Crystal, System, Method, Remark, Initial-state O 1s core-level binding energy shift relative to the O average in the defect-free film [eV], Initial-state O 1s core-level binding energy shift relative to the same atom in the defect-free structure [eV]
low-density a-InGaZnO4 model with ρ = 4.75 g·cm⁻³, "O atom (bonded to 1 In and 2 Ga; 2.53 Å from the defect) at an O vacancy (charge +2; the missing O was bonded to 2 Ga and 1 Zn; nearest metals Ga at 2.5 Å, Ga at 2.9 Å, Zn at 3.0 Å, Ga at 3.6 Å and In at 3.8 Å)", r²SCAN, "not checked against measurements; a learned potential made the glass; without the cell's charged background, about 0.2 eV higher per unit of positive charge; with the core hole its sign may differ", 0.35, 0.60